| crystal | space group | system | method | remark | result |
|---|---|---|---|---|---|
| intermetallic Al8Mo3 | C2/m | orientation-averaged, single crystal, diffuse surface scattering (p = 0) | PBEsol + a Boltzmann size-effect model | not checked against measurements; its bulk resistivity comes from a calculation that missed its lab check; it has a gap in HSE06, so may be no metal | thin-film resistivity at 295 K and 5 nm thickness 656 μΩ·cm; thin-film resistivity at 295 K and 10 nm thickness 467 μΩ·cm; thin-film resistivity at 295 K and 20 nm thickness 356 μΩ·cm; thin-film resistivity at 295 K and 50 nm thickness 280 μΩ·cm |
| Heusler Cu2HfAl | Fm-3m | orientation-averaged, single crystal, diffuse surface scattering (p = 0) | PBEsol + a Boltzmann size-effect model | not checked against measurements; its bulk resistivity comes from a calculation that missed its lab check | thin-film resistivity at 295 K and 5 nm thickness 24.6 μΩ·cm; thin-film resistivity at 295 K and 10 nm thickness 18.9 μΩ·cm; thin-film resistivity at 295 K and 20 nm thickness 15.9 μΩ·cm; thin-film resistivity at 295 K and 50 nm thickness 14.3 μΩ·cm |
| full-Heusler Au2ScAl | - | monocrystalline with (110) top facet, current flow along [1-10], zero surface specularity | r2SCAN + a Boltzmann size-effect model | not checked against measurements; its bulk resistivity comes from a calculation that missed its lab check; the phonons aren't converged; the lattice has imaginary phonons at 295 K in one or more functionals | thin-film resistivity at 295 K and 5 nm thickness 56.4 μΩ·cm; thin-film resistivity at 295 K and 10 nm thickness 49.0 μΩ·cm; thin-film resistivity at 295 K and 20 nm thickness 45.5 μΩ·cm |
| palladium silver phosphide (Pd5AgP) | P4/mmm | J ⟂ [1-10] within the (110) surface plane, single crystal, Fuchs-Sondheimer-type diffuse surfaces with p = 0 | r2SCAN + a Boltzmann size-effect model | not checked against measurements; its bulk resistivity comes from a calculation that missed its lab check | thin-film resistivity at 295 K and 5 nm thickness 25.2 μΩ·cm; thin-film resistivity at 295 K and 10 nm thickness 18.2 μΩ·cm; thin-film resistivity at 295 K and 20 nm thickness 14.3 μΩ·cm |
| A15 Mo3Ge | Pm-3n | averaged over orientations, single crystal with fully diffuse surfaces | r2SCAN with spin–orbit coupling + a Boltzmann size-effect model | not checked against measurements; its bulk resistivity comes from a calculation that missed its lab check | thin-film resistivity at 295 K and 5 nm thickness 24.5 μΩ·cm; thin-film resistivity at 295 K and 10 nm thickness 19.9 μΩ·cm; thin-film resistivity at 295 K and 20 nm thickness 17.6 μΩ·cm; thin-film resistivity at 295 K and 50 nm thickness 16.3 μΩ·cm |
| intermetallic Au2InGa2 | P6_3/mmc | J ⟂ [-12-10] within the (10-10) surface plane, single crystal, Fuchs-Sondheimer-type diffuse surfaces with p = 0 | r2SCAN + a Boltzmann size-effect model | not checked against measurements; its bulk resistivity comes from a calculation that missed its lab check | thin-film resistivity at 295 K and 5 nm thickness 44.9 μΩ·cm; thin-film resistivity at 295 K and 10 nm thickness 33.6 μΩ·cm; thin-film resistivity at 295 K and 20 nm thickness 27.1 μΩ·cm |
| C40 VSi2 | - | monocrystalline with (0001) top facet, current flow along [11-20], zero surface specularity | r2SCAN + a Boltzmann size-effect model | not checked against measurements; its bulk resistivity comes from a calculation that missed its lab check | thin-film resistivity at 295 K and 5 nm thickness 83.0 μΩ·cm; thin-film resistivity at 295 K and 10 nm thickness 76.6 μΩ·cm; thin-film resistivity at 295 K and 20 nm thickness 73.1 μΩ·cm |
| D88 Ti5Si3 | - | monocrystalline with (10-11) top facet, current flow along [-12-10], zero surface specularity | r2SCAN + a Boltzmann size-effect model | not checked against measurements; its bulk resistivity comes from a calculation that missed its lab check | thin-film resistivity at 295 K and 5 nm thickness 85.6 μΩ·cm; thin-film resistivity at 295 K and 10 nm thickness 72.7 μΩ·cm; thin-film resistivity at 295 K and 20 nm thickness 66.4 μΩ·cm |
| hcp Pb | P6_3/mmc | J ⟂ [-12-10] within the (10-11) surface plane, single crystal, Fuchs-Sondheimer-type diffuse surfaces with p = 0 | r2SCAN + a Boltzmann size-effect model | the phonons aren't converged; the lattice has imaginary phonons at 295 K in one or more functionals | thin-film resistivity at 295 K and 5 nm thickness 35.8 μΩ·cm; thin-film resistivity at 295 K and 10 nm thickness 30.3 μΩ·cm; thin-film resistivity at 295 K and 20 nm thickness 27.7 μΩ·cm |
| nickel silicide (NiSi) | Pmmn | (010) surface on top, current in-plane and orthogonal to [100], single-crystal, purely diffuse surfaces, a the shorter of the a and b axes | r2SCAN + a Boltzmann size-effect model | not checked against measurements; its bulk resistivity comes from a calculation that missed its lab check | thin-film resistivity at 295 K and 5 nm thickness 13.6 μΩ·cm; thin-film resistivity at 295 K and 10 nm thickness 10.5 μΩ·cm; thin-film resistivity at 295 K and 20 nm thickness 8.78 μΩ·cm |
| intermetallic MgAl2 | I4_1/amd | J ⟂ [010] within the (101) surface plane, single crystal, Fuchs-Sondheimer-type diffuse surfaces with p = 0 | r2SCAN + a Boltzmann size-effect model | not checked against measurements; its bulk resistivity comes from a calculation that missed its lab check | thin-film resistivity at 295 K and 5 nm thickness 14.0 μΩ·cm; thin-film resistivity at 295 K and 10 nm thickness 10.4 μΩ·cm; thin-film resistivity at 295 K and 20 nm thickness 8.38 μΩ·cm |
| hafnium ruthenium phosphide (HfRuP) | P-62m | J ⟂ [0001] within the (10-10) surface plane, single crystal, Fuchs-Sondheimer-type diffuse surfaces with p = 0 | PBEsol + a Boltzmann size-effect model | not checked against measurements; its bulk resistivity comes from a calculation that missed its lab check; the lattice has imaginary phonons at 295 K in one or more functionals; the mean free path is too short for Boltzmann transport to be reliable | thin-film resistivity at 295 K and 5 nm thickness 452 μΩ·cm; thin-film resistivity at 295 K and 10 nm thickness 437 μΩ·cm; thin-film resistivity at 295 K and 20 nm thickness 430 μΩ·cm |
| CrB-type ScSi | - | monocrystalline with (100) top facet, current flow along [001], zero surface specularity | r2SCAN + a Boltzmann size-effect model | not checked against measurements; its bulk resistivity comes from a calculation that missed its lab check | thin-film resistivity at 295 K and 5 nm thickness 11.7 μΩ·cm; thin-film resistivity at 295 K and 10 nm thickness 10.2 μΩ·cm; thin-film resistivity at 295 K and 20 nm thickness 9.40 μΩ·cm |
| LuCd2 | P6/mmm | (10-11) top surface, current along [-12-10], single crystal with fully diffuse surfaces | PBEsol + a Boltzmann size-effect model | not checked against measurements; its bulk resistivity comes from a calculation that missed its lab check; the phonons aren't converged; the lattice has imaginary phonons at 295 K in one or more functionals | thin-film resistivity at 295 K and 5 nm thickness 29.3 μΩ·cm; thin-film resistivity at 295 K and 10 nm thickness 23.5 μΩ·cm; thin-film resistivity at 295 K and 20 nm thickness 20.6 μΩ·cm |
| C40 TaSi2 | P6222 | (0001) top surface, current in that plane and perpendicular to [11-20], single crystal with fully diffuse surfaces | r2SCAN + a Boltzmann size-effect model | not checked against measurements; its bulk resistivity comes from a calculation that missed its lab check | thin-film resistivity at 295 K and 5 nm thickness 49.8 μΩ·cm; thin-film resistivity at 295 K and 10 nm thickness 43.7 μΩ·cm; thin-film resistivity at 295 K and 20 nm thickness 40.5 μΩ·cm |
| L10 PtZn | P4/mmm | monocrystalline with (101) top facet, current flow along [010], zero surface specularity | r2SCAN + a Boltzmann size-effect model | not checked against measurements; its bulk resistivity comes from a calculation that missed its lab check | thin-film resistivity at 295 K and 5 nm thickness 14.1 μΩ·cm; thin-film resistivity at 295 K and 10 nm thickness 9.57 μΩ·cm; thin-film resistivity at 295 K and 20 nm thickness 6.92 μΩ·cm |